Simulation summary

Compound  Space group  System  Method  Remark  Result
NaCl-type praseodymium(III) nitride  -  conduction-band electrons  HSE06  -  S at carrier concentration 1e+18 cm⁻³ and T = 300 K -403 uV/K; S at carrier concentration 1e+19 cm⁻³ and T = 300 K -213 uV/K; S at carrier concentration 1e+20 cm⁻³ and T = 300 K -70 uV/K
Rb6Si2O7  P21/c  electrons  r2SCAN+SOC  -  S at carrier concentration 1e+18 cm⁻³ and T = 300 K -387 uV/K; S at carrier concentration 1e+19 cm⁻³ and T = 300 K -198 uV/K; S at carrier concentration 1e+20 cm⁻³ and T = 300 K -60 uV/K
tetragonal ordered Cd0.5Zn0.5Te  P-4m2, No. 115  holes  r2SCAN+SOC  -  S at carrier concentration 1e+18 cm⁻³ and T = 300 K 410 uV/K; S at carrier concentration 1e+19 cm⁻³ and T = 300 K 236 uV/K; S at carrier concentration 1e+20 cm⁻³ and T = 300 K 109 uV/K; S at carrier concentration 1e+21 cm⁻³ and T = 300 K 30 uV/K
cubic HfMg6O8  Fm-3m, No. 225  holes  HSE06+SOC  -  S at carrier concentration 1e+18 cm⁻³ and T = 300 K 784 uV/K; S at carrier concentration 1e+19 cm⁻³ and T = 300 K 586 uV/K; S at carrier concentration 1e+20 cm⁻³ and T = 300 K 387 uV/K; S at carrier concentration 1e+21 cm⁻³ and T = 300 K 186 uV/K
trigonal AgF6YZn  P-31c, No. 163  holes  HSE06+SOC  The holes are so heavy that they may hop rather than move in bands, which the calculation assumes  S at carrier concentration 1e+18 cm⁻³ and T = 300 K 806 uV/K; S at carrier concentration 1e+19 cm⁻³ and T = 300 K 608 uV/K; S at carrier concentration 1e+20 cm⁻³ and T = 300 K 409 uV/K; S at carrier concentration 1e+21 cm⁻³ and T = 300 K 209 uV/K
monoclinic ordered Hg0.5Zn0.5S  Cm, No. 8  holes  r2SCAN+SOC  The undoped crystal's own electrons and holes change the coefficient by 10 μV/K or more up to 10¹⁸ per cm³ at 900 K, and the second set's often at heavier doping and lower temperature too. Those values hang on the gap, and on giving electrons and holes the same relaxation time. r2SCAN usually makes a gap too narrow. HSE06 gives these bands a gap of 1.52 eV  S at carrier concentration 1e+18 cm⁻³ and T = 300 K 480 uV/K; S at carrier concentration 1e+19 cm⁻³ and T = 300 K 287 uV/K; S at carrier concentration 1e+20 cm⁻³ and T = 300 K 136 uV/K; S at carrier concentration 1e+21 cm⁻³ and T = 300 K 61 uV/K
monoclinic trisilver phosphate (Ag3PO4)  C2/c, No. 15  holes  r2SCAN+SOC  The undoped crystal's own electrons and holes change the coefficient by 10 μV/K or more up to 10¹⁸ per cm³ at 600 K and up to 10¹⁹ at 900 K, and the second set's often at heavier doping and lower temperature too. Those values, of which some even have their sign reversed, hang on the gap, and on giving electrons and holes the same relaxation time. r2SCAN usually makes a gap too narrow. HSE06 gives these bands a gap of 1.76 eV  S at carrier concentration 1e+18 cm⁻³ and T = 300 K 623 uV/K; S at carrier concentration 1e+19 cm⁻³ and T = 300 K 425 uV/K; S at carrier concentration 1e+20 cm⁻³ and T = 300 K 234 uV/K; S at carrier concentration 1e+21 cm⁻³ and T = 300 K 82 uV/K
monoclinic CaGa4O7  C2/c, No. 15  conduction-band electrons  r2SCAN+SOC  -  S at carrier concentration 1e+18 cm⁻³ and T = 300 K -366 uV/K; S at carrier concentration 1e+19 cm⁻³ and T = 300 K -180 uV/K; S at carrier concentration 1e+20 cm⁻³ and T = 300 K -53 uV/K